DFT results

compound & space group & case & functional & remark & result & measured \\
\hline
Hf$_3$ZrO$_8$ & P$\bar{4}$m2, No. 115 & biaxial ε$_∥$ = -2%, (001) plane & DFT-r2SCAN & - & lattice strain Δd/d$_0$ of the (001) planes 0.981 % & - \\
Au8Zn3 & C2/m & - & PET-OMat-S (machine-learned potential) & - & lowest zone-center optical phonon frequency (negative if imaginary) 34.70 cm⁻¹ & - \\
CoNi$_2$Cu$_3$Al$_6$ & Pm, No. 6 & - & DFT-HSE06 & - & net magnetic moment μ 0.1 μB/atom & - \\
Sr$_2$Au$_2$Bi & P4/mbm, No. 127 & - & r2SCAN+SOC & - & formation energy per atom -0.8 eV per atom & - \\
B2 RhHf & - & - & optB88-vdW & - & electronic DOS in a window of about ±0.2 eV centered on the Fermi energy 0.910 states/eV per atom; ⟨v$_F$⟩ 5.558 10⁵ m/s & - \\
NbRu$_2$CoAl$_2$ & Pmma, No. 51 & - & DFT-r2SCAN & - & electronic DOS in a window of about ±0.4 eV centered on the Fermi energy 0.303 states/eV per atom; spin polarization P close to the Fermi level 5.08 %; maximum site-projected spin moment 0.450 Bohr magnetons & - \\
IrCu$_3$Al$_6$ & P3m1, No. 156 & - & WC & - & electronic DOS in a window of about ±0.2 eV centered on the Fermi energy 0.182 states/eV per atom & - \\
Ta$_3$Ni$_4$ & I4/mmm, No. 139 & - & EAM (force field) & doubtful: it relaxed to a cell whose proportions differ from the given one's by over 8% & elastic stiffness c11 122.4 GPa; elastic stiffness c12 144.5 GPa; elastic stiffness c13 117.2 GPa; elastic stiffness c33 168.8 GPa; elastic stiffness c44 64.64 GPa & - \\
Ag$_2$Sn$_3$Pb & Pn$\bar{3}$m, No. 224 & - & PET-OMat-S (machine-learned potential) & without LO-TO splitting & top zone-centre optical mode 123 cm⁻¹ & - \\
Ta$_4$Pd & I4/m, No. 87 & - & DFT-HSE06 & - & bulk modulus B$_0$ 208 GPa & - \\
zinc blende WC & - & - & DFT (LDA) & doubtful: it includes the strain energy of another functional's geometry & formation energy per atom 0.5 eV per atom & WC (P-6m2): formation enthalpy -38 kJ/mol (298 K) \\
CsTlIn$_2$ICl$_3$ & Pm, No. 6 & - & DFT-PBEsol & - & V/N 36 Å^3/atom & - \\
Nb3Mo2WC2N4 & Cm & - & HSE12s & - & electronic DOS in a window of about ±0.4 eV centered on the Fermi energy 0.236 states/eV per atom & - \\
Ta2Nb4FeIr & Pm & on the lattice of Ta2V4FeIr & DFT-PBEsol & - & average nearest-neighbour interatomic distance 2.450 angstrom; mean distance between the niobium site and the 14 closest atoms 2.800 angstrom & - \\
Mg2CdZnTe4 & C2 & - & DFT-HSE06 & - & calculated density 4.654 g/cm3; average nearest-neighbour interatomic distance 2.740 angstrom; unit-cell edge length a 9.068 angstrom; unit-cell parameter b 25.57 angstrom; lattice parameter c 6.406 angstrom; lattice parameter β (conventional cell) 134.9 degrees & - \\
Zr$_5$Cu$_3$ & P4/mmm, No. 123 & +1.5% (001) biaxial strain, out-of-plane dimension fixed & LAK & - & electronic DOS in a window of about ±0.2 eV centered on the Fermi energy 0.857 states/eV per atom & - \\